Simulation summary

Hf$_3$Zn$_3$N (hafnium zinc nitride) (Fd$\bar{3}$m)
functional: DFT (r2SCAN)
average Bader volume per Hf atom: 14.9 Å^3
average Bader volume per Zn atom: 16.7 Å^3
average Bader volume per N atom: 11.6 Å^3